Calculated properties

BSE on r2SCAN run on BF7S [I23, No. 197], element: S finished: depth of the S K edge's first peak under the conduction band by the Bethe-Salpeter equation = 8.6 eV, linear dichroism of the S K edge = 0.00 Mb